First-principles data

1. beta-Si3N4 in P63/m, C on N's site next to interstitial O: HSE (remark: the host may rearrange around C_N–O_i(-3); the host may rearrange around O_i(-2)) binding energy (positive if they attract) (Fermi level at the conduction band's bottom) -0.78 eV